Task: estimate the transition-state theory with Eckart tunneling on PW6B95-D3(BJ)//ωB97X-D3(BJ) result for the gas-phase abstraction Mo(N(CH3)2)4 + OH → Mo(CH3NCH2)(N(CH3)2)3 + H2O (remark: not checked against measurements; in ωB97M-V at 300 °C it's limited by collisions, so only an upper bound; spin-contaminated; part of the path wasn't followed, so the barrier may be higher; overstated, as the saddle lies below the reactants).
Answer: log10 k_HPL at 100 °C (k in cm³/molecule/s) -9.3, log10 k_HPL at 200 °C (k in cm³/molecule/s) -9.2, log10 k_HPL at 300 °C (k in cm³/molecule/s) -9.2 and log10 k_HPL at 400 °C (k in cm³/molecule/s) -9.1

Task: estimate the HSE06 ΔSCF on r2SCAN+rVV10 geometries result for an O atom (in C2H5Cl2HfO2; bonded to H, C and Hf) of the adsorbed product of the step O-HfCl3* + glycol → O-HfCl2(OCH2CH2OH)* + HCl (earlier: HfCl4 binds at O-H and loses Cl as HCl) on α-cristobalite SiO2(101) surface with 4.9 single silanol groups per nm² (0.61 nm⁻² coverage) (remark: not checked against measurements; the product may have lower forms).
Answer: core-level O 1s binding-energy shift (relative to O bonded to H and C in gaseous glycol, the mean over its unlike such atoms) 1.38 eV

Q: What does r2SCAN+rVV10 give for Mg-doped tetragonal (P42/nmc) HfO2 with Mg on 9.38% of cation sites and compensating vacancies on 4.69% of O sites (0 GPa, Hf29Mg3O61 quasirandom supercell, single configuration) (remark: the tetragonal cell is distorted, and is tetragonal only on average; nearer to cubic than to tetragonal)?
A: The average AIM (Bader) charge of Mg is 1.77 e, the average AIM (Bader) charge of Hf is 2.73 e and the average AIM (Bader) charge of O is -1.38 e.

Q: What does scalar-relativistic CCSD(T) give for the carbon–neon neutral-atom pair in isolation (lowest-energy state found, with respect to the isolated atoms) (remark: not checked against measurements)?
A: The interaction energy at a separation of 0.07 Å is 7916.9 eV, the interaction energy at a separation of 0.1 Å is 4736.2 eV, the interaction energy at a separation of 0.125 Å is 3329.8 eV, the interaction energy at a separation of 0.15 Å is 2445.2 eV, the interaction energy at a separation of 0.2 Å is 1451.1 eV and the interaction energy at a separation of 0.25 Å is 953.0 eV.

Task: estimate the GGA-PBEsol result for a stack of amorphous Al2O3 between Pt(111) electrodes (interface 2) (remark: one small model of the interface; the same calculation in HSE06 failed its lab check on electron barriers).
Answer: EF − E_VBM of the oxide 1.96 eV

Task: estimate the r2SCAN+rVV10//rev-vdW-DF2 result for CH3CHCHC(CH3)O adsorbed on the Al/Ni-terminated NiAl(110) surface (remark: the same calculation in rev-vdW-DF2 missed its lab check).
Answer: energy of adsorption (negative = exothermic) -1.58 eV and energy of formation from CH4(g), H2O(g) and H2(g) 4.50 eV

Task: estimate the GGA-PBEsol result for wurtzite GaN with 2.08% Li and 4.17% Zr on the cation sublattice (0 GPa, Ga45Zr2LiN48 quasirandom supercell, single configuration) (remark: the same calculation in r2SCAN+rVV10 missed its lab check).
Answer: εxx^∞ (x ⊥ c) 6.01 and optical dielectric constant along the c-axis 6.21

Task: estimate the transition-state theory on optB88-vdW//r2SCAN+rVV10 result for the reaction MoCp2H2 → MoH(C5H5)2* + H* (MoCp2H2 = bis(cyclopentadienyl)dihydridomolybdenum) at a full inhibitor layer of (dimethylamino)trimethylsilane (bound by SiMe3(NMe2) → SiC5H14N* + ½ H2; 2.0 per nm²), less one molecule per cell, on bare W(110) (1.48 nm² cell, gas at 10 Pa) (remark: not checked against measurements; from a constrained structure, not a true saddle; with estimated vibrations).
Answer: Arrhenius activation energy for reaction from the adsorbed state (250 °C) 0.34 eV, log10 of the forward rate constant from the adsorbed state (s⁻¹) at 250 °C 9.8 and decadic logarithm of the reaction probability per incident molecule at 250 °C 0.0

Task: estimate the LAK on r2SCAN geometries result for a Zn atom (bonded to 5 O at 1.98 to 2.17 Å) in a-In–Ga–Zn–O with cation ratio In:Ga:Zn = 5:1:3 (melt-quench model no. 2, without defects) (remark: such values missed their lab check; a learned potential made the glass).
Answer: ⁶⁷Zn NQCC (C_Q) 19.4 MHz

Q: What does optB88-vdW//rev-vdW-DF2 give for the surface dissociation step AlH(CH3)Cl* + * → Al(CH3)Cl* + H* on Al/Ir-terminated IrAl(110) (remark: the same calculation in rev-vdW-DF2 missed its lab check; no saddle was found on the path)?
A: The peak energy of the proposed reaction pathway with respect to the gaseous reactant is -2.74 eV.

Q: What does PBE0-D3(BJ) on r2SCAN+rVV10 geometries give for the reaction Si-O + NH3 → Si-NH2 + H-O of one molecule with one Si-O bond in non-crystalline MgSiO3 (at one 1.56 Å bond picked for a low transition state and for a low product, with the attacked Si bonded to 4 O, and the leaving O to 1 Si and 1 Mg at an angle of 135° to the bond) (remark: a learned potential made the glass; the attacked bond doesn't fully break)?
A: The theoretical Γ-point band gap of the product supercell is 6.17 eV.

Q: What does r²SCAN give for an O atom (bonded to 1 In and 2 Ga; 2.96 Å from the defect) at an O vacancy (charge 0; the missing O was bonded to 3 Ga; nearest metals Ga at 1.5 Å, Ga at 1.7 Å, Ga at 2.5 Å, In at 3.0 Å and Ga at 3.3 Å) in amorphous In-Ga oxide (In:Ga = 1:1) (remark: not checked against measurements; a learned potential made the glass; with the core hole its sign may differ)?
A: The initial-state oxygen 1s core-electron binding energy minus its mean value in the film without defects is -0.03 eV and the initial-state contribution to the O 1s binding energy shift, referenced to the same atom with no defect present is -0.12 eV.

Task: estimate the rev-vdW-DF2 on r2SCAN+rVV10 geometries result for single Sb atom on suspended single-layer 1T-ZrS2 with one V_S in the top face (remark: not checked against measurements; may not be converged).
Answer: energy barrier for penetration through the sheet from above, measured from the landing site 3.35 eV and Ea for penetration of the sheet from below, from the landing site 1.73 eV

Q: What does ωB97M-V/SMD//B3LYP-D4 give for the aqueous cleavage of the Si-Si bond of Si(GeH3)(SiH3)(OH)-SiH3 (a cluster model of SiGe) by F⁻ (3 further explicit waters, etchant at 1 mol/L, associative path) (remark: this method missed its lab check)?
A: The Eel(product complex) − Eel(separated reactants) is -118.8 kJ mol⁻¹.

Q: What does r2SCAN+rVV10 give for a 5-layer stack of WS2 in AbA CaC AcA BaB AbA stacking (sites lettered from the bottom, anions in capitals) (remark: not checked against measurements)?
A: The difference in mean electrostatic potential at the atomic sites (layer 5 minus layer 4, counted from the bottom) is -7.2 mV and the upward e⁻ transfer (layer 4 → layer 5) is 0.10 ×10¹² cm⁻².

Task: estimate the scalar-relativistic r2SCAN result for an isolated pair of neutral He and Hf atoms (lowest electronic state found, classical scattering by the repulsive part of the potential, by centre-of-mass energy) (remark: not checked against measurements).
Answer: cross section for momentum transfer at an energy of 100 eV 1.72 Å², cross section for momentum transfer at an energy of 300 eV 0.888 Å², cross section for momentum transfer at an energy of 1000 eV 0.381 Å² and cross section for momentum transfer at an energy of 3000 eV 0.154 Å²

Task: estimate the transition-state theory with Eckart tunneling on r2SCAN-D4//ωB97X-D3(BJ) result for the gas-phase protolysis Ir(EtCp)(cod) + HCl → Ir(cod)Cl + EtCpH (EtCpH: 1-ethylcyclopentadiene, cod: 1,5-cyclooctadiene) (remark: the same calculation in ωB97M-V missed its lab check on rates).
Answer: log10 k_HPL at 100 °C (k in cm³/molecule/s) -24.3, log10 k_HPL at 200 °C (k in cm³/molecule/s) -22.0, log10 k_HPL at 300 °C (k in cm³/molecule/s) -20.5 and log10 k_HPL at 400 °C (k in cm³/molecule/s) -19.5

Q: What does rev-vdW-DF2 give for the reaction hfac* + O* → CF3C(O)CC(CF3)O* + OH* on Ru(0001) (hfac: hexafluoroacetylacetonate) (remark: a much lower path may exist)?
A: The TS C···H distance (bond cleavage) is 1.47 Å, the forming H-O bond distance at the TS is 1.16 Å, the imaginary frequency of the transition state (magnitude, rigid slab) is 1064 cm-1, the Bader charge on the adsorbate in the transition state (net) is -1.69 e and the ZPVE correction to the forward barrier height is -0.16 eV.

Q: What does HSE give for Nb4AlC3 in P63/mmc (r2SCAN structure)?
A: The average Fermi velocity is 5.02 ×10⁵ m/s.

Task: estimate the RPBE result for the bcc Mo Σ3[1-10](33-2)/(-1 -1 14) ATGB (remark: not checked against measurements).
Answer: separation energy 4.71 J/m²

Q: What does RPBE//rev-vdW-DF2 give for cyclo[CCCH2CH2CCHCH2CH]_ads → cyclo[CCCH2CH2CCCH2CH]_ads + H_ads at the iridium (111) surface (remark: not checked against measurements)?
A: The reaction energy with each species adsorbed separately is -0.04 eV.

Task: estimate the r2SCAN+rVV10 result for a surface Rh atom (bonded to 9 Rh, and to O of the adsorbate; 0.1 Å above the adsorbate-free surface's top heavy atom; one of 2 alike) beside intact adsorbed MoO2Cl2 on bare Rh(111) surface (1.01 nm⁻² coverage) (remark: at best metastable, as a reacted form is lower).
Answer: lower end of the Rh–Rh bond-length range 2.65 Å, d_max(Rh–Rh) 2.77 Å and Rh–O bond length to the adsorbate 2.09 Å

Q: What does TASK on r2SCAN geometries give for Te-substituted GaAs (F-43m, 1.56% Te occupancy on the As site, 3.4×10²⁰ cm⁻³) (periodic dopants in the neutral charge state, lattice vectors of the r2SCAN-relaxed undoped host, spin-orbit effects omitted) (remark: not checked against measurements)?
A: The energy of the L valley above the CBM (undoped) is 0.338 eV and the doping shift ΔEL − ΔEc of the CB valley at L relative to the band edge is -0.013 eV.

Q: What does r2SCAN+rVV10 give for Ir/GaSe monolayer with one upper-face Se monovacancy (one Ir atom, no substrate) (at its most stable site)?
A: The net magnetic moment (spin) is 1 μB.

Task: estimate the HSE06 ΔSCF on r2SCAN+rVV10 geometries result for a Cl atom (bonded to Hf) of intact adsorbed HfCl4 on bare non-crystalline InGaZnO4 (0.86 nm⁻² coverage) (remark: not checked against measurements; one small patch, and a learned potential made the glass).
Answer: chemical shift ΔEb of the chlorine 2p3/2 binding energy relative to chlorine bonded to hafnium in HfCl4 vapour -1.84 eV

Q: What does a collision-limit estimate on ωB97M-V//PBE0-D3(BJ) give for the gas-phase reaction TeBr → Te + Br (remark: not checked against measurements; spin-orbit coupling is treated only roughly)?
A: The maximum possible log10 k∞ at 200 °C, k∞ in s⁻¹ is -8.6, the maximum possible log10 k∞ at 300 °C, k∞ in s⁻¹ is -4.6 and the maximum possible log10 k∞ at 400 °C, k∞ in s⁻¹ is -1.7.

Task: estimate the B3LYP-D4/C-PCM result for the third transition state in the aqueous cleavage of the In-N bond of In(OH)F(H2O)-NHIn(OH)2(H2O) (a cluster model of InN) by HF2⁻ (3 further explicit waters, etchant at 1 mol/L, a path on which the metal first binds the new group; at this point: In-N breaks).
Answer: d(In–N) for the bond to the leaving group 3.068 Å and modulus of the imaginary frequency ωi 113 cm-1

Q: What does GGA-PBEsol give for polar orthorhombic (Pca21) HfO2 with Sc on 3.12% of the cation sites and Nb on 3.12% of the cation sites (0 GPa, Hf30ScNbO64 quasirandom supercell, single configuration) (remark: not checked against measurements)?
A: The arithmetic mean of the Voigt and Reuss bulk moduli is 218 GPa and the Hill shear modulus, GH is 112 GPa.

Task: estimate the GGA-PBEsol result for the 180° polarization domain wall on (11-20) in wurtzite-structure ZnO (armchair inversion domain wall, biaxial strain of -1% normal to the polar axis) (remark: not checked against measurements).
Answer: domain wall formation energy per unit area 198.6 mJ/m², domain-wall sideways-motion barrier per unit area (entire wall advancing one step) 150.1 mJ/m² and polarisation change across the domain wall 179.2 μC/cm2

Task: estimate the r2SCAN-D4//ωB97X-D3(BJ) result for the gas-phase ion-pair formation e⁻ + GeMe3(NC4H8) → GeMe3⁻ + NC4H8⁺ (rearranged) + e⁻ (ligand: pyrrolidino) (remark: not checked against measurements).
Answer: thermochemical threshold Eth(0 K) 7.18 eV

Task: estimate the HISS + transition-state theory with a kT/h prefactor result for an N vacancy close to the Si3N4/GaN interface for the two polar orientations of GaN (1.2 Å into the amorphous Si3N4 from interface 1, the Ga face, (0001), of GaN against Si3N4, total charge +2, reaction: H in the N vacancy → the vacancy + H on a nearby anion) (remark: one path at one site in one model; a higher saddle may be missing; more than one step, with one saddle converged; not checked against measurements).
Answer: log₁₀ of the forward reaction rate (s⁻¹) including zero-point energy at 125 °C -21.0 and log₁₀ of the forward reaction rate (s⁻¹) including zero-point energy at 400 °C -6.9

Q: What does LAK ΔSCF on r2SCAN geometries give for a Ga atom (neighbours O at 1.80, 1.83 and 1.88 Å; H at 1.63 Å; nearest metal Ga at 3.05 Å; 1.63 Å from the defect) at an O vacancy holding two H (charge 0; as two H on metals; the missing O was bonded to 2 Ga and 1 Zn; nearest metals Ga at 1.9 Å, Ga at 2.0 Å, Zn at 2.2 Å, Ga at 3.1 Å and Ga at 3.2 Å) in a-In–Ga–Zn–O with cation ratio In:Ga:Zn = 1:3:2 (remark: not checked against measurements; a learned potential made the glass)?
A: The core-electron binding energy shift ΔCEBE of Ga 2p from the Ga mean in the defect-free film is -0.06 eV.